Formula  Space group  System  Theory  Surface energy γ [J m-2]
MnNiAl  P63/mmc  (11-20) surface, 4.1 Å film  GGA-PBE  1.8